Q: What does Boltzmann equation in r²SCAN+rVV10, with Zn's mass set to 9 give for BeSe2Zn [P-4m2] (temperature: 300, mass of: Zn, mass: 9.0)?
A: The off-diagonal share of the phonon thermal conductivity at 300 K from r2SCAN Boltzmann transport with one atomic species assigned a different mass is 0.00 %, the r2SCAN BTE 4ph share of heat-carrying phonon scattering at T = 300 K with mass substitution on one element is 10.0 %, the Λ_50 at 300 K (phonon BTE, r2SCAN, mass of one element changed) is 109.6 nm, the κ_L along a at 300 K (BTE, r2SCAN, one element's mass modified) is 52.83 W/(m·K), the κ_l,b (300 K, BTE, r2SCAN, mass substitution on one element) is 52.83 W/(m·K) and the κ_ph ∥ c (300 K, phonon BTE, DFT-r2SCAN, modified mass for one element) is 45.20 W/(m·K).

Task: estimate the Boltzmann equation in r²SCAN+rVV10, with Pt's mass set to 96 result for Pt2SSe3 [P-3m1] (temperature: 300, mass of: Pt, mass: 96.0).
Answer: off-diagonal share of the phonon thermal conductivity at 300 K from r2SCAN Boltzmann transport with one atomic species assigned a different mass 0.39 %, r2SCAN BTE 4ph share of heat-carrying phonon scattering at T = 300 K with mass substitution on one element 4.0 %, Λ_50 at 300 K (phonon BTE, r2SCAN, mass of one element changed) 91.6 nm, κ_L along a at 300 K (BTE, r2SCAN, one element's mass modified) 61.10 W/(m·K), κ_l,b (300 K, BTE, r2SCAN, mass substitution on one element) 61.10 W/(m·K) and κ_ph ∥ c (300 K, phonon BTE, DFT-r2SCAN, modified mass for one element) 1.14 W/(m·K)

Task: estimate the Boltzmann equation in r²SCAN, with Ga's mass set to 114.8 result for CuGaHg2S4 [I-42m] (temperature: 300, mass of: Ga, mass: 114.8).
Answer: off-diagonal share of the phonon thermal conductivity at 300 K from r2SCAN Boltzmann transport with one atomic species assigned a different mass 12.00 %, r2SCAN BTE 4ph share of heat-carrying phonon scattering at T = 300 K with mass substitution on one element 34.0 %, Λ_50 at 300 K (phonon BTE, r2SCAN, mass of one element changed) 7.0 nm, κ_L along a at 300 K (BTE, r2SCAN, one element's mass modified) 1.49 W/(m·K), κ_l,b (300 K, BTE, r2SCAN, mass substitution on one element) 1.49 W/(m·K) and κ_ph ∥ c (300 K, phonon BTE, DFT-r2SCAN, modified mass for one element) 0.73 W/(m·K)

Q: What does Boltzmann equation in r²SCAN+rVV10, with S's mass set to 96 give for InIr3S6 [I4_1/amd] (temperature: 300, mass of: S, mass: 96.0)?
A: The off-diagonal share of the phonon thermal conductivity at 300 K from r2SCAN Boltzmann transport with one atomic species assigned a different mass is 2.00 %, the r2SCAN BTE 4ph share of heat-carrying phonon scattering at T = 300 K with mass substitution on one element is 2.0 %, the Λ_50 at 300 K (phonon BTE, r2SCAN, mass of one element changed) is 152.8 nm, the κ_L along a at 300 K (BTE, r2SCAN, one element's mass modified) is 12.10 W/(m·K), the κ_l,b (300 K, BTE, r2SCAN, mass substitution on one element) is 12.10 W/(m·K) and the κ_ph ∥ c (300 K, phonon BTE, DFT-r2SCAN, modified mass for one element) is 9.15 W/(m·K).